wurtzite AlN in P6$_3$mc, -1.2% biaxial strain in the (10-10) plane by TASK => calculated E$_g$ 5.97 eV [measured: unstrained AlN (hexagonal, P63mc): band gap = 6.28 eV (0 K)]
Al$_2$Ga$_3$P$_2$Sb$_3$ in R3m, +1% biaxial strain in the (0001) plane by PBEsol => strain energy E$_s$ 2.166 meV/atom, mean in-plane stress σ$_∥$ (positive = tensile) 1.361 GPa
MgNb$_2$Si$_2$ in P4/mbm by PBEsol (remark: without LO-TO splitting) => top zone-centre optical mode 457 cm^-1
As$_6$GeHf$_4$Pb in I$\bar{4}$2m by LAK => E$_{form}$ -0.46 eV per atom
GaPTi$_2$ in R$\bar{3}$m by PET-MAD-S 1.6 (machine-learned potential) (remark: without LO-TO splitting) => top zone-centre optical mode 426 cm^-1
GeSi$_5$Ta$_2$V in C2 by OFR2 => calculated E$_g$ 0.00 eV
Na2HgSnS3Te in Cm by r²SCAN => D$_{calc}$ 4.379 g/cm³, nearest-neighbor distance averaged over all atoms 2.563 Å, cell parameter a 8.234 Å, b 8.172 Å, lattice parameter c 7.224 Å, cell angle beta (conventional cell) 113.2 degrees
Ca3CdO4 in Pmmm by M06 => calculated E$_g$ 4.29 eV